First-principles data

DFT-r2SCAN gives rhombohedral LaAu3F12 [R-3c] a d_NN(Au–F) of 1.91 Å and a d_NN(La–F) of 2.43 Å.
r2SCAN+rVV10 gives tetragonal BaRuGe [P4/nmm] a d_NN(Ru–Ge) of 2.49 Å and a d_NN(Ba–Ru) of 3.26 Å.
r2SCAN+U gives monoclinic MnSe2O5 [C2/c] a d_NN(Se–O) of 1.66 Å and a d_NN(Mn–O) of 2.16 Å.
DFT-r2SCAN gives orthorhombic HfNbP [Pnma] a d_NN(Nb–P) of 2.53 Å and a d_NN(Hf–P) of 2.69 Å.
DFT-r2SCAN predicts that orthorhombic BaMn3(PO4)3 [Imma] has a d_NN(P–O) of 1.52 Å, a d_NN(Mn–O) of 1.98 Å and a d_NN(Ba–O) of 2.73 Å.
r2SCAN+rVV10 predicts that Pa2CCl2 [R-3m] has a d_NN(Pa–C) of 2.49 Å and a d_NN(Pa–Cl) of 2.84 Å.
r2SCAN+rVV10 gives monoclinic CaIn2I4 [C2/m] a d_NN(Ca–I) of 3.08 Å and an In–In nearest-neighbor distance of 3.21 Å.
r2SCAN+U predicts that Ba2MnB6O12 [R-3] has a d_NN(B–O) of 1.32 Å, a d_NN(Mn–O) of 2.22 Å and a d_NN(Ba–O) of 2.76 Å.
DFT-r2SCAN gives TiNbN2 [P4/mmm] a d_NN(Nb–N) of 2.16 Å and a d_NN(Ti–N) of 2.16 Å.
DFT-r2SCAN gives tetragonal ordered BeGe0.5Si0.5N2 [I-4] a d_NN(Si–N) of 1.75 Å, a d_NN(Be–N) of 1.76 Å and a d_NN(Ge–N) of 1.85 Å.
r2SCAN+rVV10 predicts that monoclinic CuGaF6 [C2/m] has a d_NN(Cu–F) of 1.87 Å and a d_NN(Ga–F) of 1.88 Å.
DFT-r2SCAN gives hexagonal Sc4InN3 [P6_3/mmc] a d_NN(Sc–N) of 2.17 Å and a d_NN(Sc–In) of 3.15 Å.
DFT-r2SCAN gives MnNi2Al3 [P4/mmm] a d_NN(Ni–Al) of 2.47 Å and a d_NN(Mn–Al) of 2.65 Å.
DFT-r2SCAN gives trigonal BaRu2O6 [P-31m] a d_NN(Ru–O) of 1.94 Å and a d_NN(Ba–O) of 2.68 Å.
r2SCAN+rVV10 predicts that monoclinic HfTeSe4 [P2/m] has a d_NN(Hf–Se) of 2.68 Å and a d_NN(Te–Se) of 2.78 Å.
r2SCAN+rVV10 predicts that rhombohedral Ba2PdCu [R3m] has a d_NN(Pd–Cu) of 2.59 Å, a d_NN(Ba–Cu) of 3.29 Å and a d_NN(Ba–Pd) of 3.29 Å.
r2SCAN+rVV10 gives tetragonal EuIF [P4/nmm] a d_NN(Eu–F) of 2.50 Å and a d_NN(Eu–I) of 3.35 Å.
DFT-r2SCAN predicts that cubic CaCu3Ir4O12 [Im-3] has a d_NN(Cu–O) of 1.92 Å, a d_NN(Ir–O) of 2.00 Å and a d_NN(Ca–O) of 2.62 Å.
DFT-r2SCAN gives Sr3Al2O6 [I4/mmm] a d_NN(Al–O) of 1.79 Å and a d_NN(Sr–O) of 2.51 Å.
r2SCAN+rVV10 predicts that LiHgSI [Pmma] has a d_NN(Hg–S) of 2.38 Å, a d_NN(Li–S) of 2.47 Å and a d_NN(Li–I) of 2.74 Å.
r2SCAN+rVV10 gives orthorhombic ZrSnS3 [Pnma] a d_NN(Zr–S) of 2.54 Å and a d_NN(Sn–S) of 2.60 Å.
r2SCAN+U predicts that monoclinic Ag2Mn3V3O12 [C2/c] has a d_NN(V–O) of 1.69 Å, a d_NN(Mn–O) of 1.99 Å and a d_NN(Ag–O) of 2.42 Å.
r2SCAN+rVV10 gives tetragonal In2AlF5 [I4mm] a d_NN(Al–F) of 1.70 Å and a d_NN(In–F) of 2.56 Å.
r2SCAN+rVV10 predicts that triclinic In3AsSe6 [P-1] has a d_NN(As–Se) of 2.41 Å and a d_NN(In–Se) of 2.56 Å.